Simulation summary

When the (10-10) surface of In2BiTe3 (space group P-3m1) (11.5 Å film) is calculated with PBE (remark: doubtful), the density of electronic states g(E) within roughly 0.2 eV on either side of the Fermi level is 0.230 states/eV per atom.

We ran LDA on a (001)-oriented W2Mo surface (space group I4/mmm, No. 139) (9.4 Å thick film) and found that its density of electronic states g(E) within roughly 0.2 eV on either side of the Fermi level is 1.026 states/eV per atom.

We ran PBEsol on a (10-11)-oriented Au4Al surface (space group R-3m, No. 166) (5.1 Å thick film) (remark: doubtful) and found that its density of electronic states g(E) within roughly 0.2 eV on either side of the Fermi level is 0.270 states/eV per atom.

When RuCuAl2 (space group P4/mmm, No. 123) is calculated with PBEsol, the density of electronic states g(E) within roughly 0.2 eV on either side of the Fermi level is 0.298 states/eV per atom and the average band velocity magnitude at E_F is 6.629 10⁵ m/s.

We ran RPBE on a (111)-oriented Cu3Au-type MnNi3 surface (4.1 Å thick film) and found that its density of electronic states g(E) within roughly 0.2 eV on either side of the Fermi level is 1.112 states/eV per atom, its spin polarization near E_F is -63.27 % and its largest on-site spin moment is 3.596 μ_B.

When the (11-20) surface of TaWMo (space group P3m1) (4.5 Å film) is calculated with rev-vdW-DF2, the density of electronic states g(E) within roughly 0.2 eV on either side of the Fermi level is 1.206 states/eV per atom.

We ran LDA on the (110) surface of Ta2MoCo (space group Fm-3m) (4.5 Å film) and found that its density of electronic states g(E) within roughly 0.2 eV on either side of the Fermi level is 1.308 states/eV per atom and its largest on-site spin moment is 0.002 μ_B.

We ran revPBE on a (010)-oriented VSi surface (space group Amm2, No. 38) (9.0 Å thick film) and found that its density of electronic states g(E) within roughly 0.2 eV on either side of the Fermi level is 0.637 states/eV per atom.

We ran r2SCAN on a (010)-oriented ordered TaAs0.5P0.5 surface (space group Imm2, No. 44) (6.8 Å thick film) and found that its density of electronic states g(E) within roughly 0.2 eV on either side of the Fermi level is 0.443 states/eV per atom.

When a (10-10)-oriented NiPt surface (space group R-3m, No. 166) (6.2 Å thick film) is calculated with LDA, the density of electronic states g(E) within roughly 0.2 eV on either side of the Fermi level is 1.866 states/eV per atom, the spin polarization near E_F is -37.54 % and the largest on-site spin moment is 0.715 μ_B.

When a (010)-oriented HfTiNbN3 surface (space group Imm2, No. 44) (4.4 Å thick film) is calculated with PBEsol (remark: doubtful), the density of electronic states g(E) within roughly 0.2 eV on either side of the Fermi level is 0.486 states/eV per atom.

We ran PBE on a (11-20)-oriented NbMoN2 surface (space group P-6m2, No. 187) (7.2 Å thick film) and found that its density of electronic states g(E) within roughly 0.2 eV on either side of the Fermi level is 0.493 states/eV per atom.

When a (100)-oriented Ti3CN2 surface (space group C2/m, No. 12) (4.5 Å thick film) is calculated with LDA, the density of electronic states g(E) within roughly 0.2 eV on either side of the Fermi level is 0.486 states/eV per atom.

When a (100)-oriented iron dichloride surface (space group P42/mnm, No. 136) (11.9 Å thick film) is calculated with PBE (remark: not the ground state; doubtful), the density of electronic states g(E) within roughly 0.2 eV on either side of the Fermi level is 0.894 states/eV per atom.

When a (100)-oriented YNi2Si2 surface (space group I4/mmm, No. 139) (6.0 Å thick film) is calculated with r2SCAN, the density of electronic states g(E) within roughly 0.2 eV on either side of the Fermi level is 0.630 states/eV per atom.

When a (001) film of Li2AgSn2 (about 10 Å thick (on the ordered crystal's own axes)) is calculated with PBE (remark: doubtful), the density of electronic states g(E) within roughly 0.2 eV on either side of the Fermi level is 0.524 states/eV per atom.